Simulation summary

HISS predicts that molecular O<sub>2</sub> at an interstitial site in a-InGaZnO<sub>4</sub> with a reduced density of 5.24 g/cm³ (remark: a learned potential made the glass; not checked against measurements; only 4 of 8 sites gave a value; it may sooner change its charge at most sites; a lower hop is often missed; one hop doesn't show how mobile it is; the sites that gave a value needn't be typical) has a σ of the lowest single-hop migration energy E<sub>m</sub> of O<sub>2</sub> over void-adjacent sites (q = 0) of 0.76 eV. HSE06 (relaxed in HSE06) predicts that a single N<sub>2</sub> molecule in an interstitial position in amorphous 5:1 In-Zn oxide (remark: a learned potential made the glass; not checked against measurements; a lower hop is often missed; one hop doesn't show how mobile it is) has a σ of the lowest single-hop migration energy E<sub>m</sub> of N<sub>2</sub> over void-adjacent sites (q = 0) of 0.83 eV.